{"compound": "ZrMoC2", "space_group": "P63/mmc", "method": "r2SCAN", "E_form [eV atom⁻¹]": -0.59}